Computed values

tetragonal La2Pd2Pb in P4/mbm, No. 127; DFT (PBEsol); DOS within ~0.4 eV of EF 0.604 states/eV per atom
monoclinic RhAuGa3 in C2/m, No. 12, (110) surface, t_film = 8.7 Å; PET-MAD-S 1.6 (machine-learned potential) (remark: doubtful: the cells may differ in a second way, such as a distortion that only some of them made, so their differences needn't come from the stated change); surface energy σ 0.83 J m⁻²
tetragonal CoPd6Zn in P4/mmm, No. 123, neutral H in an interstitial position, 32 atoms per supercell; r2SCAN meta-GGA; DOS within ~0.4 eV of EF 0.831 states/eV per atom; spin polarization P close to the Fermi level -22.17 %; net spin magnetisation per cell 12.72 Bohr magnetons; maximum local spin moment 2.303 Bohr magnetons
CaRhIrSn2 in P4/nmm, In substituting for Sn (5-fold site), 25% In; LAK; DOS within ~0.4 eV of EF 0.451 states/eV per atom
tetragonal Ta2Mo in P4/nmm, No. 129; EAM (force field); Hill-averaged shear modulus GH 80.61 GPa; VRH Young's modulus 214.6 GPa; c11 286.9 GPa; c12 169.1 GPa; c13 169.8 GPa; c33 317.9 GPa
pyrochlore Lu2Ti2O7, W dopant on a Ti site, site fraction 1/8; TM (remark: doubtful: the moment doesn't fit the electron count, so bands are partly filled on this k-mesh); net spin magnetisation per cell 1.888 Bohr magnetons; maximum local spin moment 1.092 Bohr magnetons
cubic HfNbMn2 in Fm-3m, No. 225, (110) surface, t_film = 4.3 Å; mBEEF; net spin moment 0.95 μB/atom
monoclinic ordered Mg0.75Zn0.25O in Cm, No. 8, (010) surface, t_film = 8.2 Å; HISS; calculated minimum vertical band gap 5.000 eV
In3AsSSe2 in Pmn21; r2SCAN meta-GGA; cell volume per atom 29.3 Å3/atom
orthorhombic TiHf2NbO8 in Pmm2, No. 25, Zr dopant on a Hf site (site 2 of 2), site fraction 1/4; DFT (PBEsol); unit cell dimension a 3.891 Å; length of lattice vector b 3.994 Å; lattice constant c 9.910 Å; avg. dopant–NN distance (6 neighbors) 2.092 Å; relative change in volume per atom 0.252 %
tetragonal HfPd2In in P4/mmm, No. 123, (110) surface, t_film = 4.7 Å; DFT (PBEsol) (remark: doubtful); DOS within ~0.2 eV of EF 0.801 states/eV per atom
monoclinic Pd8ZnIn2 in C2/m, No. 12; HSE06 hybrid DFT; DOS within ~0.4 eV of EF 0.285 states/eV per atom
tetragonal Sr2PtH4 in I4/mmm, No. 139, neutral Sr vacancy, 35 atoms per supercell; HSE06 hybrid DFT; calculated maximum bandgap in the neighbourhood of the Fermi energy 1.358 eV; calculated energy gap between occupied and unoccupied states 1.358 eV
orthorhombic IrCo2Al4 in Cmmm, No. 65; MACE-MPA-0 (machine-learned potential); Hill-averaged shear modulus GH 88.17 GPa; VRH Young's modulus 224.4 GPa; ν_VRH 0.273; aggregate compressional wave velocity VP 6.266 km/s; polycrystalline shear wave velocity 3.504 km/s; elastic Debye temperature θD 484.0 K
orthorhombic Fe2Ni in Cmcm, No. 63; DFT (PBEsol); ΔHf 0.02 eV per atom
hexagonal Ti2PBi in P63/mmc, No. 194, Te dopant on a P site, site fraction 1/8; DFT-LDA; DOS within ~0.4 eV of EF 0.544 states/eV per atom